DFT results

OFR2 predicts that monoclinic Si5C3SnGe [Cm, no. 8] (remark: doubtful: the cell and its end members may not have kept one structure) has an alloy formation enthalpy from the Imm2 parent compounds Si5C3Ge2 and Si5C3Sn2 of 11.65 meV per atom.